With r2SCAN, we obtain for LiCuZnAl2Se2S3 (C2221) a V/N of 20 Å³/atom.
Calculations on potassium lanthanum sulfide (R-3m) with r2SCAN+rVV10 yield a closest approach in energy of the next band to the lowest conduction band in the vicinity of the CBM of 1.15 eV, an electron effective mass in the lightest direction of 0.69 m_e, an electron effective mass in the heaviest direction of 0.70 m_e, an energy separation between the CBM and the opposite-spin conduction band edge of 0.00 eV, a vertical energy gap from the conduction band edge to the next band up of 1.29 eV and a smallest energy separation to the next band among states near the valence band maximum of 0.00 eV.